Task: estimate the DFT-PBEsol result for Ag5CuSn2 in Pmm2.
Answer: formation energy 0.0 eV/atom

Task: estimate the PBE+D3(BJ) result for VReS2Te2 in P-6m2.
Answer: formation energy -0.4 eV/atom

Task: estimate the PBE+D3(BJ) result for TiSnPtSe6 in Cm.
Answer: formation energy -0.6 eV/atom

Task: estimate the DFT-r2SCAN result for MgRuSn4 in I4/mcm.
Answer: formation energy -0.2 eV/atom

Task: estimate the optB86b-vdW result for ordered YSc2.5In0.5N4 in C222.
Answer: formation energy -1.8 eV/atom

Task: estimate the PET-MAD-S 1.6+D3(BJ) (machine-learned potential) result for ordered In0.5Ga0.5As in Amm2.
Answer: formation energy -0.4 eV/atom

Q: What does SCAN give for PdAu2Sn in Fm-3m (remark: doubtful: it includes the strain energy of another functional's geometry)?
A: The formation energy is -0.1 eV/atom.

Task: estimate the DFT (LDA) result for Zn3SeTe2 in C2/m.
Answer: formation energy -0.2 eV/atom